DFT results

SevenNet-l3i5 (machine-learned potential) run on ZnHfAs₂ [R3̄m] finished: energy of formation = -0.4 eV per atom
vdW-DF3-opt2 run on InAl3P4 [Amm2], at 6 GPa finished: volume = 20 Å³ per atom
hybrid DFT (HSE06) run on Ta₄W [R3̄m] finished: energy of formation = -0.1 eV per atom
PBEsol+U run on O3-NaCoO₂ [R3̄m] finished: mean electron mass = 1.08 electron masses
SevenNet-0+D3(BJ) (machine-learned potential) run on SrCuO₆I [P312] finished: volume = 14 Å³ per atom
vdW-DF2 run on epsilon-Cu₃Sn [Pmmn] (remark: doubtful: it relaxed to a cell whose proportions differ from the given one's by over 8%) finished: density of states within about 0.2 eV of the Fermi level = 0.315 states/eV per atom
PET-OMAD-S (machine-learned potential) run on CoCN₂ [P6₃/mmc], -1% biaxial strain in the (0001) plane finished: energy relative to the unstrained cell = 1.062 meV/atom, mean in-plane stress, positive in tension = -2.017 GPa
vdW-DF2 run on Nb₁₀GaGe [C2/m] finished: calculated band gap = 0.0 eV
PET-OMAD-S (machine-learned potential) run on Mg₄RhAg [P4/mmm], at 3 GPa finished: volume = 17 Å³ per atom
PET-MAD-S 1.6 (machine-learned potential) run on YNbSe₄ [C2/c], +1% biaxial strain in the (010) plane (remark: without LO-TO splitting) finished: top optical phonon = 287 cm⁻¹
hybrid DFT (HSE06) run on Ga2Al2N3P [P3m1], +1.6% biaxial strain in the (0001) plane (remark: without LO-TO splitting) finished: top optical phonon = 753 cm⁻¹
evGW@r²SCAN run on InAl₂P₂As [I4̄m2], -3% biaxial strain in the (110) plane finished: calculated band gap = 2.0 eV
DFT (PBEsol) run on LiBaSF [P4/nmm] (remark: without LO-TO splitting) finished: top optical phonon = 438 cm⁻¹
DFT (r2SCAN) run on AlSiCN [P3m1], at 8 GPa finished: volume = 10 Å³ per atom
rMGGAC run on ordered AlAs₀.₂Sb₀.₈ [R3m] finished: calculated smallest direct gap = 1.526 eV
hybrid DFT (HSE06) run on KFeO₃ [R3] finished: energy of formation = -1.2 eV per atom
DFT (PBEsol) run on KMgTeI [P3m1] finished: hole mass (harmonic mean over directions) = 0.473 m_e, shear modulus (Hill average) = 8.33 GPa, Young's modulus (Hill average) = 22.14 GPa, elastic constant C11 = 35.70 GPa, elastic constant C12 = 14.02 GPa
rSCAN run on Cd₃Al₃Sb₂AsSe₃ [Cm] (remark: doubtful: it includes the strain energy of another functional's geometry) finished: energy of formation = -0.6 eV per atom
hybrid DFT (HSE06) run on HfTi2GeO8 [Cmmm] finished: calculated band gap = 3.5 eV
rev-vdW-DF2 run on Co₃In₂Ge [Cmmm] finished: density of states within about 0.2 eV of the Fermi level = 0.703 states/eV per atom
DFT (r2SCAN) run on IrAlS [Pmn2₁], on the lattice of IrGaS finished: mean distance to the nearest neighbour = 2.354 Å, mean distance from the Al site to its 6 nearest neighbours = 2.639 Å
hybrid DFT (HSE06) run on Pd3InSnBi [R3] finished: lowest optical phonon at the zone centre (negative if imaginary) = 46.38 cm⁻¹
PET-OMat-S (machine-learned potential) run on beta-Si3N4 [P63/m], +1% biaxial strain in the (0001) plane finished: energy relative to the unstrained cell = 3.472 meV/atom, mean in-plane stress, positive in tension = 5.176 GPa
r²SCAN+D3(BJ) run on ordered Cs₁.₅Rb₀.₅AuAs₀.₅P₀.₅ [Pm], on the lattice of Cs3KAu2AsP finished: calculated smallest direct gap = 1.130 eV
LAK run on W2VS5Te [Cm] finished: density of states within about 0.2 eV of the Fermi level = 0.122 states/eV per atom, spin polarisation near the Fermi level = -32.24 %, largest spin moment on one atom = 0.819 μB
DFT (PBEsol) run on Zn₇S₂Se₂Te₃ [R3m] finished: hole mass (harmonic mean over directions) = 0.237 m_e, shear modulus (Hill average) = 27.16 GPa, Young's modulus (Hill average) = 70.71 GPa, elastic constant C11 = 100.9 GPa, elastic constant C12 = 39.80 GPa
hybrid DFT (HSE06) run on Cd₂Zn₄SeS₅ [P1], +1% uniaxial strain along [001] finished: calculated smallest direct gap = 2.612 eV
AM05 run on Na₃Ba₂CaP₂Bi [Amm2] finished: hole mass (harmonic mean over directions) = 0.281 m_e
optPBE-vdW run on NiSnGe [F-43m] finished: volume = 19 Å³ per atom
GFN1-xTB (tight binding) run on B20 CoSi [P2₁3], +3% uniaxial strain along [111] finished: lowest optical phonon at the zone centre (negative if imaginary) = 157.9 cm⁻¹
DFT (r2SCAN) run on Sr₂ScNbO₆ [Fm3̄m], on the lattice of Ba2ScNbO6 (remark: without LO-TO splitting) finished: top optical phonon = 799 cm⁻¹
HISS run on Cd5MgS4Te2 [P3m1] finished: mean electron mass = 0.19 electron masses